| formula | symmetry | system | functional | electronic density of states near the Fermi level (within about 0.2 eV) [states/eV per atom] | E_strain [meV/atom] | uniaxial tensile stress (negative in compression) [GPa] |
|---|---|---|---|---|---|---|
| 6R-TaSe2 | R3m | -1% uniaxial strain along [11-20] | HSE06+D3(BJ) | 0.440 | 1.122 | -1.681 |